Computed values

1. Ge2 Hf3 (P4/mbm), Mo_Ge, 1 in 12: r2SCAN+rVV10 density of states within about 0.4 eV of the Fermi level 0.591 states/eV per atom
2. Ru1 Si1 Ta1 (P2₁/m), neutral Ru_Si (next to 3 Ru and 6 Ta), 36-atom cell: r2SCAN+D3(BJ) density of states within about 0.4 eV of the Fermi level 0.587 states/eV per atom